{"formula": "alpha-SnCN2H5I3", "sg": "Amm2", "case": "+3% uniaxial strain along [010]", "xc": "mBJ", "orientationally averaged effective hole mass (harmonic average) [m_e]": 0.142}
{"formula": "In4GaP4As", "sg": "Cm", "xc": "GGA-PBEsol", "orientationally averaged effective hole mass (harmonic average) [m_e]": 0.096}
{"formula": "HfTi3O8", "sg": "C2/m", "case": "+2% biaxial strain in the (100) plane, other dimensions held", "xc": "GGA-PBE", "orientationally averaged effective hole mass (harmonic average) [m_e]": 2.567}
{"formula": "ZnMgO₂", "sg": "Pm", "xc": "GGA-PBEsol", "orientationally averaged effective hole mass (harmonic average) [m_e]": 0.900}